According to r2SCAN+SOC, Pd on the Cu site in Al1 Cu1 Ir1 Ru1 (P4mm) (sublattice concentration 1/8) has a substitution energy E_sub of -0.4 eV. At the DFT-HSE06 level, P substituting for Se (site 4 of 8) in Cu4Ga3AlSe8 (P1) (1 in 16) shows a calculated maximum bandgap in the neighbourhood of the Fermi energy of 1.406 eV and a calculated energy separation between the highest filled and lowest empty states of 0.000 eV. According to DFT-r2SCAN, Al3 Cu4 Ga1 O8 (C2/m) has a mixing energy relative to CuAlO₂ and CuGaO₂ in the P63/mmc structure of 7.714 meV/atom. According to r2SCAN+rVV10, Fe on the Ta site in Hf2 S4 Se2 Ta1 (P3m1) (sublattice concentration 1/4) (remark: doubtful) has a substitution energy E_sub of 2.2 eV. According to SOGGA, a neutral Hf-on-Ti antisite (site 1 of 4) in HfZrTi4N6 (P3m1) (48-atom cell) has a density of states within about 0.4 eV of the Fermi energy of 0.390 states/eV per atom. According to HSE12s, the (110) face of Co1 Pd1 V2 (P4/mmm) (3.7-Å-thick slab) has a density of states within about 0.2 eV of the Fermi energy of 0.836 states/eV per atom. According to DFT-HSE06, Sn on the Sb site in Na2 Sb1 Sc1 Se4 (P2/m) (sublattice concentration 1/4) has a calculated maximum bandgap in the neighbourhood of the Fermi energy of 1.259 eV and a calculated energy separation between the highest filled and lowest empty states of 0.000 eV. At the DFT-PBEsol level, a neutral Ni-on-Ga antisite (4-fold site) in Y2Ni4Ga3Si (P-4m2) (30-atom cell, from the pure elements) shows an energy of formation of 0.9 eV. At the PET-OMat-S (machine-learned potential) level, B1 Co2 Ni1 (I4̄) shows a heat of formation of -0.2 eV/atom. According to PET-OMat-S (machine-learned potential), Co3 Cu1 Ru1 (R3m) has an elastic tensor component C44 of 77.16 GPa, an isotropic Poisson ratio (VRH) of 0.290, a polycrystalline longitudinal sound velocity of 5.700 km/s, a polycrystalline shear wave velocity of 3.099 km/s and a Debye temperature (elastic) of 451.6 K. At the vdW-DF-C09 level, As substituting for Se (site 3 of 10) in a sheet of Hf2Sn2PtSe10 (5% As) shows a work function Φ of 5.8 eV. According to DFT (LDA), Sn on the Zn site (site 4 of 7) in Mg1 O8 Zn7 (R3m) (sublattice concentration 1/21) has a total magnetization of the cell of 0.000 μ_B and a maximum spin magnetic moment on a single atom of 0.000 μ_B.